Calculations on Pb7SSe3Te3 in Cm (+3% shear strain between [100] and [010]) with DFT (r2SCAN) (remark: doubtful: the cells may differ in a second way, such as a distortion that only some of them made, so their differences needn't come from the stated change) yield an E(ε) − E(0) of -1.481 meV per atom and a tangential stress of 0.330 GPa.

Calculations on ordered Si0.5Ge0.5 in #186 (-4.5% biaxial strain parallel to (11-20)) with DFT (PBEsol) (remark: doubtful) yield an E(ε) − E(0) of 47.72 meV per atom.

Calculations on corundum-type In2O3 in #167 (+2.25% strain along [11-20], no Poisson relaxation) with PET-OMat-S (machine-learned potential) yield an E(ε) − E(0) of 5.248 meV per atom and an applied uniaxial stress (σ > 0 for tension) of 5.524 GPa.

Calculations on GaIn2S3 in #71 (-0.75% biaxial strain parallel to (001)) with PET-OMat-S (machine-learned potential) yield an E(ε) − E(0) of 0.654 meV per atom and a mean biaxial stress (tension positive) of -0.653 GPa.